Calculated properties

| compound | system | method | remark | dissociation energy at 0 K [eV] |
|---|---|---|---|---|
| bond scission in a free Ni(C2H4)(CO)3 molecule to form Ni(CO)3 and C2H4 | - | r²SCAN-D4//ωB97X-D3(BJ) | not checked against measurements | 0.89 |
| the gas-phase dissociation TiHF2 → TiF2 + H | - | r²SCAN-D4//ωB97X-D3(BJ) | not checked against measurements | 2.76 |
| the gas-phase dissociation ReS3 → ReS2 + S | - | CCSD(T)//ωB97X-D3(BJ) | not checked against measurements; some of this molecule's thresholds have a large triples correction | 4.93 |
| BOBr → BO + Br (gas phase) | - | PBE0-D3(BJ)//ωB97X-D3(BJ) | not checked against measurements | 4.41 |
| the gas-phase dissociation Ge(dmamp)2 → Ge(dmamp) + dmamp | dmamp: 1-dimethylamino-2-methyl-2-propoxo | ωB97M-V//ωB97X-D3(BJ) | not checked against measurements | 4.19 |
| the gas-phase dissociation AlHCl → AlCl + H | - | CCSD(T)//ωB97X-D3(BJ) | not checked against measurements | 1.48 |
| gas-phase dissociation WMe → W + CH3 | - | r²SCAN-D4//ωB97X-D3(BJ) | not checked against measurements; a ground state's spin is unsure | 2.54 |
| the gas-phase dissociation CF3CF2CHF2 → CHF2CFCF3 + F | parent molecule: 1,1,1,2,2,3,3-heptafluoropropane | ωB97M-V//ωB97X-D3(BJ) | not checked against measurements | 4.98 |
| gas-phase dissociation GaCl2(OPh) → GaCl(OPh) + Cl | - | PBE0-D3(BJ)//ωB97X-D3(BJ) | not checked against measurements | 4.08 |
| CoOBr2 → CoOBr + Br (gas phase) | - | B2GP-PLYP-D3(BJ)//ωB97X-D3(BJ) | not checked against measurements; the double hybrid and the other functionals disagree | 0.35 |
| vapor-phase C2F4 splitting into two neutral CF2 species | parent molecule: tetrafluoroethylene | CCSD(T)//ωB97X-D3(BJ) | not checked against measurements | 2.82 |
| Hf–F bond in gas-phase HfF | - | ωB97M-V//ωB97X-D3(BJ) | not checked against measurements; an atom's spin-orbit lowering may be too small | 6.87 |